Computed values

CaPdGaGe2 (I4mm) by DFT-r2SCAN -> field gradient Vzz (Ca) 1.02 ×10²¹ V/m², field gradient's asymmetry (Ca) 0.00, quadrupole coupling size (Ca) 1.00 MHz, highest NQR line (Ca) 0.215 MHz, field gradient Vzz (Pd) -1.72 ×10²¹ V/m², field gradient's asymmetry (Pd) 0.00
Ti9SnO20 (C2/m) by r2SCAN + SOC -> valence spin splitting 0.00 meV, valence spin splitting coefficient α 0.00 eV Å, conduction spin splitting 0.00 meV, conduction spin splitting coefficient α 0.00 eV Å